DFT results

When the (110) TaRh₂Ga surface [P4/mmm, #123] (4.1-Å-thick slab) is calculated with HSE03+SOC, the density of states within about 0.2 eV of the Fermi energy is 0.611 states/eV per atom. When the (100) Y₅SnSe₄ surface [I4/m, #87] (18.3-Å-thick slab) is calculated with HISS (remark: doubtful), the density of states within about 0.2 eV of the Fermi energy is 0.293 states/eV per atom. We ran DFT-PBEsol on the (101̄1) Ti₂In₂N surface [R3̄m, #166] (5.4-Å-thick slab) and found that its density of states within about 0.2 eV of the Fermi energy is 1.000 states/eV per atom. When Ru₂CoNiGe₄ [Cm, #8] is calculated with DFT-PBEsol, the density of states within about 0.2 eV of the Fermi energy is 0.487 states/eV per atom, the Voigt–Reuss–Hill shear modulus is 71.15 GPa, the Hill-averaged Young's modulus is 188.4 GPa, the ν (Hill average) is 0.324, the longitudinal acoustic velocity (polycrystalline average) is 5.483 km/s and the transverse sound velocity vt of the polycrystalline aggregate is 2.798 km/s. When the (100) VWMoGe₆ surface [Fmm2, #42] (7.0-Å-thick slab) is calculated with DFT-r2SCAN, the density of states within about 0.2 eV of the Fermi energy is 0.587 states/eV per atom, the spin polarisation near the Fermi level is -7.55 % and the maximum spin magnetic moment on a single atom is 2.192 μB. When a (100)-cut slab of NiAu₅ (~13 Å thick ({100} of the parent tetragonal lattice), outermost Au replaced by Cu) is calculated with DFT-r2SCAN, the density of states within about 0.2 eV of the Fermi energy is 0.477 states/eV per atom. We ran r2SCAN+SOC on the (112̄0) Ta₄C₂SbAs surface [P6̄m2, #187] (8.3-Å-thick slab) and found that its density of states within about 0.2 eV of the Fermi energy is 0.508 states/eV per atom. We ran DFT-HSE06 on the (100) Ca₂Ni₂GaC surface [Immm, #71] (6.0-Å-thick slab) (remark: doubtful) and found that its density of states within about 0.2 eV of the Fermi energy is 0.392 states/eV per atom. We ran DFT-PBEsol on Ta₂MoMn [P4/mmm, #123] and found that its density of states within about 0.2 eV of the Fermi energy is 0.675 states/eV per atom, its Fermi velocity averaged over the Fermi surface is 4.600 10⁵ m/s, its Voigt–Reuss–Hill shear modulus is 93.10 GPa, its Hill-averaged Young's modulus is 248.2 GPa, its C11 is 421.8 GPa and its C12 is 164.2 GPa. When a (101)-cut slab of Ta₂Al (about 10 Å thick, with boron in place of the outermost aluminum) is calculated with DFT-r2SCAN, the density of states within about 0.2 eV of the Fermi energy is 0.598 states/eV per atom. When the (101) CuAl₅ surface [P4/mmm, #123] (13.6-Å-thick slab) is calculated with PBEsol+D3 (remark: doubtful), the density of states within about 0.2 eV of the Fermi energy is 0.337 states/eV per atom. We ran DFT-r2SCAN on the (100) TaW₅ surface [C2/m, #12] (4.8-Å-thick slab) and found that its density of states within about 0.2 eV of the Fermi energy is 1.342 states/eV per atom.